HSE06-D3(BJ)//r2SCAN+rVV10 predicts that the etch step (*O)3Si(OH) + HF(g) + HF(g) → (*O)3SiF + HF(g) + H2O(g) (HF replacing OH, with a second HF as the proton's relay) on a-SiO2 surface, OH coverage 4.1 nm⁻² (Si site with initial Si–O bond lengths of 1.60, 1.63, 1.64 and 1.64 Å, cell area 1.45 nm²) (remark: not checked against measurements; one patch of a glass that a learned potential made; one site of one small amorphous model; the surface is metastable, as it has a lower form) has a total adsorption energy of both molecules before reaction, negative if bound of -1.20 eV, an energy of the separated products relative to the separated reactants of -0.23 eV, a reaction energy from the separated reactants to the adsorbed products, before desorption of -1.52 eV and a desorption energy of the two gaseous products together of 1.29 eV.